Calculated properties

formula  space group  case  functional  remark  result  expt.
Au₃K₃As₂  R3̄m  -  DFT-PBEsol  -  effective mass of electrons 0.20 m_e  -
MgHf2In3  P4/mmm  (110) surface, 4.4 Å film  vdW-DF3-opt1  -  work function Φ 4.1 eV  -
LaCO  C2/m  -  DFT-PBEsol  -  computed direct band gap 2.884 eV  -
Al₅AuIrLa  Imm2  -  DFT-r2SCAN  -  volume 19 Å³ per atom  -
InNiRbCl₆  P312  -  DFT (LDA)  doubtful  computed widest DOS gap near the Fermi level EF 1.202 eV  -
SnPbZnMgTe₄  P2/m  -  PET-OMAD-S (machine-learned potential)  -  E_form -0.4 eV per atom  -
D88 Ti₅Si₃  -  Ru_Si center, 1 in 12  DFT-PBEsol  -  DOS near EF (about ±0.4 eV) 0.797 states/eV per atom  -
SrBaSi(1 0 0)  Pnma  16.8 Å film  DFT-HSE06  -  computed direct band gap 0.460 eV  -
Al₂CuPtTi₂  P6̄m2  -  HSEsol  -  DOS near EF (about ±0.4 eV) 0.552 states/eV per atom  -
Nb₂Cd₂O₇  C2/m  -  HSE06+BSE  -  Eb (lowest direct exciton) 0.734 eV; excitation energy of the lowest-lying bright excitonic state 3.972 eV; lowest photon energy hν with α ≥ 10 μm⁻¹ 3.953 eV; R(589 nm) 13.45 %; index of refraction at 589 nm 2.158  -
CoFeTaTi  F4̄3m  -  r2SCAN+rVV10  -  DOS near EF (about ±0.4 eV) 0.604 states/eV per atom; spin polarisation of the electronic states near the Fermi level 62.57 %; max. atomic spin moment ms 1.445 Bohr magnetons  -
Pd₂Pt₇  P3̄1m  -  DFT-r2SCAN  -  E_form 0.0 eV per atom  -
GaNiPtSc(101̄0)  P6₃mc  10.8 Å film  r2SCAN+rVV10  -  DOS near EF (about ±0.2 eV) 0.522 states/eV per atom  -
GaPd₂Ba(101̄0)  P6₃/mmc  3.8 Å film  r2SCAN+SOC  -  work function Φ 2.6 eV  -
ZrTi2Nb2N5  I4mm  (110) surface, 4.4 Å film  DFT-PBEsol  -  DOS near EF (about ±0.2 eV) 0.679 states/eV per atom  -
Pd3PtSi8  C2/m  -  DFT-PBEsol  doubtful: the k-mesh, or the interpolation on it, may be too coarse  DOS near EF (about ±0.4 eV) 0.327 states/eV per atom  -
Si₃GeO₈  P4̄  -  PET-OMAD-S (machine-learned potential)  -  alloy formation enthalpy from the I4̄2d parent compounds SiO₂ and GeO₂ 10.05 meV atom⁻¹  -
Pt₃Mg₅  I4/mcm  -  DFT-HSE06  -  DOS near EF (about ±0.4 eV) 0.310 states/eV per atom  -
Ta₃B₄  Immm  Fe_Ta center (7-fold site), 1 in 15  r2SCAN+rVV10  doubtful: it includes the strain energy of another functional's geometry  substitutional energy 1.9 eV  -
NiIrO₄(0 0 1)  P2/c  5.0 Å film  DFT-r2SCAN  -  net magnetization 0.2 μ_B/atom  -
TaZr₂Ba₃O₉  P3̄m1  -  DFT-r2SCAN  -  unit-cell edge length a 5.893 Å; c 7.218 Å  -
CuF3  C2/m  sheet, 2 layers  r2SCAN+D3(BJ)  -  EA 8.5 eV  -
In₂ScYN₄  Cmmm  Sc_Y× center, 32-atom cell, from the pure elements  r2SCAN+D3(BJ)-ATM  -  defect formation energy -0.2 eV  -
MgRh3B  Amm2  -  DFT-PBEsol  -  DOS near EF (about ±0.4 eV) 0.641 states/eV per atom  -
Co5IrPd6  P3m1  middle pair  DFT-PBEsol  -  DOS near EF (about ±0.4 eV) 1.139 states/eV per atom; spin polarisation of the electronic states near the Fermi level -41.67 %; total spin moment per cell 23.97 Bohr magnetons; max. atomic spin moment ms 2.010 Bohr magnetons; E_int of the pair (< 0 for attraction) 0.077 eV  -
Co2WSi2  I4/mmm  -  DFT (LDA)  doubtful: it includes the strain energy of another functional's geometry  E_form -0.3 eV per atom  -
Rh₂Ti₂La  I4/mmm  La_Ti× center, 25-atom cell  HISS  -  DOS near EF (about ±0.4 eV) 0.692 states/eV per atom  -
Al₃FeSc₄(1 1 0)  P4/mmm  11.3 Å film  DFT-HSE06  doubtful: it includes the strain energy of another functional's geometry  surface formation energy 1.7 J m⁻²  -
Ta2MoO6  P42/mnm  (001) surface, 8.5 Å film  DFT-PBEsol  -  surface formation energy 2.2 J m⁻²  -
HgTl₂Se₂(0 1 0)  Pbam  22.8 Å film  DFT-r2SCAN  -  surface formation energy 0.3 J m⁻²  -
Cu₂PdHf₂(1 0 0)  P4/mbm  6.8 Å film  DFT-HSE06  -  work function Φ 3.7 eV  -
B1 PbS  -  Mg_Pb center, 3.7% Mg  DFT-HSE06  -  computed widest DOS gap near the Fermi level EF 0.966 eV; computed energy gap between occupied and unoccupied states 0.966 eV  undoped PbS (Fm-3m): band gap 0.41 eV (bulk)